{"formula": "Y5Sb3O14", "sg": "P1", "case": "no spin", "xc": "r2SCAN", "density [g/cm³]": 5.76, "cohesive energy [eV/atom]": 6.02}
{"formula": "As₃Au₃CuNb", "sg": "C2/m", "xc": "r²SCAN+rVV10", "formation energy [eV per atom]": -0.20}
{"formula": "Nd₂O₆TiV", "sg": "P2₁/c", "xc": "HSE06", "remark": "4f levels left out", "calculated band gap [eV]": 1.48}
{"formula": "Se", "sg": "P4₁", "experimental value": "Se (P3121): cohesive energy = 227.2 kJ/mol (standard enthalpy of atomization); Se (hexagonal (metallic), P3121): density = 4.79 g/cm³", "xc": "r²SCAN+rVV10", "density [g/cm³]": 4.60, "cohesive energy [eV/atom]": 2.65}
{"formula": "Ni₃Pt₄", "sg": "I4/mmm", "xc": "r2SCAN", "density [g/cm³]": 16.93, "energy above competing phases [meV/atom]": 39, "cohesive energy [eV/atom]": 5.33, "states at Fermi level [per eV per atom]": 0.73}
{"formula": "Fe₂Pd₄Sn₅Ti₂Zr₃(001) surface", "sg": "P4₂/nmc", "xc": "PBEsol", "surface energy [J/m²]": 1.58}
{"formula": "Ca₃Cr₂O₇", "sg": "Cmc2₁", "xc": "r²SCAN+U", "formation energy [eV per atom]": -2.75}
{"formula": "AgAsO₃", "sg": "R-3", "xc": "HSE06", "calculated least direct gap [eV]": 2.21}
{"formula": "MgTe", "sg": "P4/nmm", "case": "no spin", "experimental value": "MgTe (phase not stated): cohesive energy = 571 kJ/mol (heats of formation); MgTe (β, wurtzite, P63mc): density = 3.81 g/cm³", "xc": "r²SCAN+rVV10", "density [g/cm³]": 4.01, "cohesive energy [eV/atom]": 3.09}
{"formula": "Cr₄Si₃", "sg": "Pbcm", "xc": "r2SCAN", "formation energy [eV per atom]": -0.16}
{"formula": "CaBe5P4", "sg": "P63mc", "xc": "r2SCAN", "net magnetic moment [μB per atom]": 0.00}
{"formula": "Al₆Fe₄Mg₃Pd₆Zn", "sg": "Pmmm", "xc": "r2SCAN", "density [g/cm³]": 6.89, "energy above competing phases [meV/atom]": 78, "cohesive energy [eV/atom]": 4.11, "states at Fermi level [per eV per atom]": 0.29}
{"formula": "Co₅Ga₄", "sg": "I4/mmm", "case": "double counting: fixed, bands: pbesol, kelvin: 600", "xc": "PBEsol+DMFT at 600 K with a fixed double counting", "magnetic ions' share of the states at the poorer edge of the gap by DMFT, taken as 0 if there is no gap or a wide band sets it [%]": 0.00}
{"formula": "SSeZr", "sg": "P2₁/m", "xc": "r²SCAN+rVV10", "formation energy [eV per atom]": -1.68}
{"formula": "Tm2Ge3Te6", "sg": "C2", "xc": "r²SCAN+rVV10", "formation energy [eV per atom]": -0.73}
{"formula": "As₃Cr₂In", "sg": "P1", "xc": "r²SCAN+rVV10", "remark": "the magnetic order is undecided", "net magnetic moment [μB per atom]": 0.00}
{"formula": "Hg₃Pt", "sg": "P4/nmm", "xc": "r2SCAN", "shear modulus [GPa]": 19, "Young's modulus [GPa]": 52}
{"formula": "As₂O₆V", "sg": "P-31m", "case": "start: HSE06", "xc": "G0W0@HSE06", "band gap by G0W0 from HSE06 [eV]": 2.99, "least direct gap within one spin by G0W0 from HSE06 [eV]": 3.04, "splitting of the conduction edge between the spins by G0W0 from HSE06 [eV]": 0.00, "splitting of the valence edge between the spins by G0W0 from HSE06 [eV]": 0.00}
{"formula": "FeN₅Sr₂Ti₂", "sg": "Immm", "xc": "r2SCAN", "largest atomic moment [μB]": 2.20, "magnetisation [T]": 0.00, "lead of parallel spins over the best other order [meV per magnetic atom]": -250}
{"formula": "FeO₆SnTi", "sg": "Cm", "xc": "r²SCAN+U+rVV10", "largest atomic moment [μB]": 3.94, "magnetisation [T]": 0.00, "lead of parallel spins over the best other order [meV per magnetic atom]": -137}
{"formula": "Lu₂MoO₅", "sg": "I4/m", "xc": "r2SCAN", "largest atomic moment [μB]": 0.32, "magnetisation [T]": 0.00, "lead of parallel spins over the best other order [meV per magnetic atom]": -27.1}
{"formula": "Cr2(CO3)3", "sg": "P-3c1", "xc": "r²SCAN+U+rVV10", "formation energy [eV per atom]": -1.73}
{"formula": "Fe₄Rh₃Sn₄Ti₄", "sg": "P-43m", "xc": "r2SCAN", "density [g/cm³]": 8.41, "energy above competing phases [meV/atom]": 39, "cohesive energy [eV/atom]": 4.88, "states at Fermi level [per eV per atom]": 0.51}
{"formula": "LaBiO2", "sg": "P21/m", "xc": "r²SCAN+rVV10", "density [g/cm³]": 7.57, "energy above competing phases [meV/atom]": 150, "cohesive energy [eV/atom]": 5.60, "states at Fermi level [per eV per atom]": 0.14}